| Formula | Symmetry | Case | Functional | Remark | Result |
|---|---|---|---|---|---|
| CF3(ads) → CF2(ads) + F(ads) on the Ir(111) surface | - | - | optB88-vdW//rev-vdW-DF2 | the same calculation in rev-vdW-DF2 missed its lab check | activation energy (Ea) relative to the adsorbed reactant state 0.31 eV |
| interstitial H in amorphous In2O3 | - | charge +1, as a hydroxyl whose O is bonded to In at 2.19 Å, In at 2.25 Å, In at 2.54 Å, with the next O 2.04 Å from H | r2SCAN | a learned potential made the glass; this method's wavenumbers just missed their lab check | harmonic ν(O-H) 3523 cm⁻¹; O–H bond length 0.978 angstrom; H Bader charge 0.59 e |
| Si(111):H with one H on every top-layer Si atom, after uptake of 5.2 HF per nm² | - | reaction HF(g) → HF(surface, split or whole), simulation cell with a 1.15 nm² cross-section parallel to the surface | rev-vdW-DF2//r²SCAN+rVV10 | r2SCAN+rVV10 missed its lab check on metals; a rebuilt layer, which a real surface needn't reach | ΔEr averaged over coverage from 0 to this value -0.98 eV; interval-averaged reaction energy (coverage from 3.5/nm² to the current coverage) -0.89 eV |
| short-circuited SrRuO3/PbTiO3/SrRuO3 (001) capacitor with a tetragonal P4mm film and RuO2-terminated electrodes | - | 17 cation planes thick, ending in PbO, cubic perovskite SrRuO3 strained to fit the film, abrupt single-domain model, with Ba in place of all the outermost cations at its top interface, polarized away from the top interface | r²SCAN+rVV10 | the same calculation in HSE06 missed its lab check; sensitive to spin; a band edge is near the Fermi level in r2SCAN+rVV10, so carriers may spill into the film | Φn (P pointing away from the interface) 1.63 eV; electron SBH at the interface on the head side of the polarization vector 0.14 eV; depth of the valence-band maximum below the electrode Fermi level (P away from the interface) 0.34 eV; hole barrier height for polarization directed toward the interface 1.83 eV |
| fcc Cu asymmetric Σ75 grain boundary (3 -4 0)/(2 -11 10) (52.2°) with interstitial H | - | ML-potential energy ranking 1 of 151 (1 = lowest energy), solute loading 1.04 atoms per nm² | r2SCAN | not checked against measurements; may depend on the cell's size | segregation energy vs. lowest-energy bulk site in Cu (E_seg < 0: bound) -0.31 eV |
| amorphous In-Ga-Zn oxide (In:Ga:Zn = 3:1:2) | - | In atom (bonded to 6 O at 2.08 to 2.56 Å), defect-free, quenched sample 4 | r²SCAN with semicore states | such values missed their lab check, which had only other elements; a learned potential made the glass | indium-115 quadrupolar coupling C_Q -208 MHz |
| gas-phase reaction HfCpCl3 + Si(CH3)(OSiH3)3 → Hf(CH3)Cl3 + Si(OSiH3)3(cyclo[CHCHCHCHCH]) | - | second reactant: a molecular model of a methyl; surface modeled: a low-k organosilicate | transition-state theory with Eckart tunneling on ωB97M-V//ωB97X-D3(BJ) | not checked against measurements; another of the model's groups binds in the highest saddle, which may lie too low; part of the path wasn't followed, so the barrier may be higher | decadic logarithm of the fraction of reactive collisions in the infinite-pressure limit at 100 °C -40.6; decadic logarithm of the fraction of reactive collisions in the infinite-pressure limit at 200 °C -33.8; decadic logarithm of the fraction of reactive collisions in the infinite-pressure limit at 300 °C -29.3; decadic logarithm of the fraction of reactive collisions in the infinite-pressure limit at 400 °C -26.1 |
| cubic yttrium oxide | - | N_O, most stable geometry for each charge state | HSE06 | not checked against measurements | transition level ε(+2/0) measured from the VBM 1.78 eV; d(ET − EV)/dp, +2/0 level -8 meV/GPa; pressure derivative of the (+2/0) level depth below the conduction-band minimum 37 meV/GPa |
| gaseous TiCl(OMe) | - | name: chloro(methoxo)titanium | ωB97M-V//ωB97X-D3(BJ) | not checked against measurements | vertical ionisation energy (VIE) 7.40 eV; adiabatic IP 7.15 eV; vertical EA 0.89 eV; electron affinity E(optimized neutral) − E(optimized anion) 0.95 eV; vertical detachment energy (VDE) of the anion 0.96 eV |
| wurtzite gallium nitride | - | Vac_Ga-Si_Ga, charge +1, spin 3/2, about C1 symmetry, nucleus: Ga with 4 N at 1.93 to 1.94 Å, 1.94 Å from the atom with the most spin | PBEsol on HSE06 geometries | a state with opposed spins is lower; the ground state is unsure | e²qQ/h for ⁶⁹Ga 7.91 MHz; local spin population from Voronoi analysis 0.001 electrons |
| HfO2:Y (Pca2₁, 6.25% cation-site substitution, 1.56% of O sites vacant for charge balance) | - | (001) thin film under +1% epitaxial strain, equal biaxial, one Hf30Y2O63 SQS supercell, single-domain, Cartesian 1 along the longest lattice vector of the polar cell, 3 along +P with fluorite as the zero of polarization | r²SCAN+rVV10 | not checked against measurements | stiffness matrix element C11 338 GPa; stiffness matrix element C22 387 GPa; stiffness matrix element C33 375 GPa; stiffness matrix element C23 121 GPa; stiffness matrix element C13 100 GPa; stiffness matrix element C12 123 GPa |
| bimolecular gas-phase insertion step SiF2 + TiBr4 → Ti(SiBrF2)Br3 | - | - | PW6B95-D3(BJ)//ωB97X-D3(BJ) | the same calculation in ωB97M-V missed its lab check on transition metals' reaction enthalpies | reaction enthalpy ΔHr (298 K) -61.1 kJ/mol |
| unsupported w-ZnO(11-20) film (P6_3mc, 10 cation layers) | - | relaxed in-plane lattice parameters, as-cut surface areas, clean surfaces | one-shot HSE06 on r²SCAN+rVV10 orbitals and geometries | this method missed its lab check; the k-mesh can miss a band edge | ionization energy (IE) from the bulk VBM to the mean vacuum level of the two faces 7.31 eV |
| a free-standing (01-12) film of 8 cation layers cut from α (corundum, R-3c) Al2O3 | - | indexed on a 4.8 × 4.8 × 13.0 Å cell, with 1 × (O added as a peroxide) on each face per 24 Å² cell | one-shot HSE06 on r²SCAN+rVV10 orbitals and geometries | not checked against measurements; the k-mesh can miss a band edge | mean ionization potential (IP) of the top and bottom surfaces 8.31 eV; depth of the conduction band minimum below the vacuum level, averaged over both faces 2.25 eV; calculated electronic band gap (counting any surface states) 6.06 eV |
| CsCl-structured RhAl(110) on both sides of 8 C atoms per square nanometre | - | listed in order from bottom to top, close-packed rows aligned in plane | r²SCAN + Landauer transport | this method missed its lab check on sharp joins of pure metals; an idealized interface | specific resistance 1.92 fΩ m²; average electron reflection coefficient 44.3 %; Landauer–Büttiker conductance per unit area 0.2307 ×10¹⁵ S/m² |
| SiF3 adsorbed on Si-terminated IrSi(011) (axes b < a < c) | - | - | RPBE//rev-vdW-DF2 | the same calculation in rev-vdW-DF2 missed its lab check | formation energy referenced to gas-phase HF, SiH4 and H2 -4.10 eV |
| benzaldehyde adsorbed on α-cristobalite SiO2(101) with 4.9 single silanols per nm² | - | associative (non-dissociative) adsorption at 0.61 nm⁻² | RPBE-D3//r²SCAN+rVV10 | the same calculation in r2SCAN+rVV10 missed its lab check | binding energy to the surface (negative if bound) -0.74 eV |
| gas-phase EI fragmentation pathway FeBr(CO)2 + e⁻ → [FeBr(CO)]⁺ + CO + 2e⁻ | - | - | PBE0-D3(BJ)//ωB97X-D3(BJ) | not checked against measurements; a ground state's spin is unsure | reaction threshold energy from thermochemistry at 0 K 9.04 eV |
| amorphous oxide with a metal composition of In:Ga:Zn = 2:2:1 | - | O atom (of a hydroxyl; neighbours Ga at 1.94 Å (which has 4 O), In at 2.23 Å (6 O), In at 2.36 Å (6 O); H at 0.984 Å; 0.98 Å from the defect) at interstitial H (charge -1; as a hydroxyl; nearest metals Ga at 2.6 Å, In at 2.6 Å, Ga at 2.6 Å, In at 2.7 Å and Ga at 3.1 Å) | HSE06 ΔSCF on r²SCAN geometries | a learned potential made the glass; it may ionize in a larger cell; metals trap two of the electrons, and in HSE06 such forms are almost never as stable as charge +1; without the cell's charged background, about 0.2 eV higher per unit of positive charge | XPS chemical shift ΔEb of the O 1s level relative to its mean in the defect-free film 2.20 eV |
| the gas-phase reaction AsH2(OEt) → AsH3 + MeCHO | - | - | transition-state theory on r²SCAN-D4//PBE0-D3(BJ) | not checked against measurements | log10 k∞ (s⁻¹) at 200 °C -16.6; log10 k∞ (s⁻¹) at 300 °C -11.3; log10 k∞ (s⁻¹) at 400 °C -7.6 |
| β-gallium oxide | C2/m, no. 12 | H_O, +1 charged defect at the triply coordinated O position with two Ga neighbors on tetrahedral sites | PBEsol | - | d_H–Ga (2 nearest Ga) 1.74 angstrom; H–Ga bond-stretching stiffness for each of the 2 Ga atoms closest to H 2.6 eV/Å²; d(H–Ga) for the 3rd nearest Ga atom 2.45 angstrom; H–Ga stretching force constant for the 3rd nearest Ga atom -0.7 eV/Å² |
| TaSi2 | P6222 | Ta-Si divacancy | RPBE + transition-state theory with r²SCAN vibrations | the same calculation in r2SCAN missed its lab check on diffusion in compounds; a lower path may exist | log10 of the defect diffusivity in the basal plane in cm²/s at 300 °C -26.5 |
| amorphous oxide with a metal composition of In:Ga:Zn = 1:2:1 | - | O atom (bonded to 1 In and 2 Ga; 2.61 Å from the defect) at an O vacancy holding one H (charge -1; as H on metal; the missing O was bonded to 1 In, 2 Ga and 1 Zn; nearest metals Ga at 1.8 Å, In at 2.0 Å, In at 2.2 Å, Zn at 2.5 Å and In at 3.2 Å) | r2SCAN | such values missed their lab check; a learned potential made the glass; the structure isn't a minimum in HSE06; metals trap two of the electrons, and in HSE06 such forms are almost never as stable as charge +1 | ¹⁷O quadrupolar coupling constant C_Q 6.27 MHz; quadrupolar asymmetry 0.13 |
| surface-bound SiH3I on (210)-oriented HfSi (silicon termination, axial lengths b < c < a) | - | - | detailed balance with unit sticking on r²SCAN+rVV10//rev-vdW-DF2 | the same calculation in rev-vdW-DF2 missed its lab check on binding energies; some starts fell apart, so it may be short-lived | log10 of the rate constant for desorption in s⁻¹ at 200 °C -4.8; log10 of the rate constant for desorption in s⁻¹ at 300 °C -1.1; log10 of the rate constant for desorption in s⁻¹ at 400 °C 1.5 |
| short-circuited CoAl(001)/wz-Al0.67Sc0.33N(0001)/CoAl(001) heterostructure with each electrode terminated by its Al plane | - | 8-cation-layer monodomain film, minority cations ordered in zigzag chains, sharp interfaces, CsCl-structure CoAl electrodes strained to the film lattice | spin-polarized r²SCAN+rVV10 on geometries relaxed without spin | the same calculation in r2SCAN+rVV10 missed its lab check; sensitive to spin; includes any change in the interface's bonding | change in electron Schottky barrier height on polarization reversal (P away from minus toward the electrode) -0.66 eV |
| hydroxylated m-HfO2(-111) slab with 2.3 singly coordinated and 2.3 bridge-bonded OH groups per nm² of surface | - | surface O atom (bonded to 3 Hf, and to Hf of the adsorbate; 1.2 Å below the adsorbate-free surface's top heavy atom) beside the adsorbed product of the step (O)2Hf(NMe2)2* + H2O → (O)2Hf(NMe2)(OH)* + HNMe2 (earlier: Hf(NMe2)4 binds at O-H and loses NMe2 as HNMe2, then the grafted group loses NMe2 as HNMe2 to another O-H), coverage = 0.76/nm2 | r²SCAN+rVV10 | the product may have lower forms | smallest bond length d(O–Hf) 2.11 angstrom; length of the longest oxygen–hafnium bond 2.37 angstrom; O–Hf bond length to the adsorbate 2.38 angstrom |
| silicon-doped zinc blende Al0.67Sc0.33N, 12.5% of cation sites, with vacancy compensation on 4.17% of cation sites | - | relaxed lattice parameters and positions (zero stress), one Al24Sc16Si6N48 SQS, no configurational averaging | r²SCAN+rVV10 | - | CN_eff(N) 3.5; average bond distance of N to its bonded neighbors 1.910 angstrom |
| indium gallium zinc oxide | R3m, no. 160 | W_Ga | HSE06 | spin-orbit coupling matters here, and is left out; less sure for a partly filled d or f shell; the host's gap may be too narrow | transition level ε(+3/+2) measured from the VBM 2.09 eV; transition level ε(+3/+2) measured down from the CBM 0.95 eV; transition level ε(+2/+1) measured from the VBM 2.92 eV; transition level ε(+2/+1) measured down from the CBM 0.12 eV |
| amorphous oxide with a metal composition of In:Ga:Zn = 1:3:2 | - | O atom (neighbours Ga at 1.83 Å (which has 3 O), Ga at 1.87 Å (4 O), Zn at 1.99 Å (4 O); 2.79 Å from the defect) at an O vacancy (charge +1; the missing O was bonded to 3 Ga; nearest metals Ga at 1.7 Å, Ga at 1.7 Å, Zn at 3.1 Å, Ga at 3.3 Å and Zn at 3.3 Å) | r2SCAN | not checked against measurements; a learned potential made the glass; this form is never the stable one in HSE06 | Fermi contact coupling A_iso of ¹⁷O -30.8 MHz; smallest-magnitude principal value of the ¹⁷O hyperfine tensor -20.3 MHz; principal ¹⁷O HFCC (middle in magnitude) -20.6 MHz; principal value of A(¹⁷O) with the largest magnitude -51.6 MHz |
| gaseous SiMe2(NH2)⁺ | - | singlet, cation of: amidodimethylsilicon | ωB97X-D3(BJ) | - | Si–C interatomic distance (central atom to ligand) 1.824 angstrom; Si–N distance 1.649 angstrom; C-Si-C bond angle 123 °; θ(C–Si–N) 118 ° |
| initially bare Pt(111), after adsorbing 11.2 Cl per nm² | - | reaction Cl(g) → Cl(surface), 0.80 nm² cell | rev-vdW-DF2//r²SCAN+rVV10 | r2SCAN+rVV10 missed its lab check; a rebuilt layer, which a real surface needn't reach; r2SCAN+rVV10's magnetism here may be an artefact | ΔEr averaged over coverage from 0 to this value -2.54 eV |
| an O vacancy near the interface of amorphous SiO2 on amorphous InGaZnO4 (model 2) | - | 4.4 Å into the amorphous InGaZnO4 from interface 2, at a site bonded to 1 Ga + 1 In + 1 Zn | HSE06 | one site in one model | total spin magnetization in charge state +1 1 μB; minimum cross-vacancy Ga-Zn distance, q = +1 3.17 angstrom; peak single-atom spin from Hirshfeld population analysis, on Ga, in the +1 charge state 0.28 μB |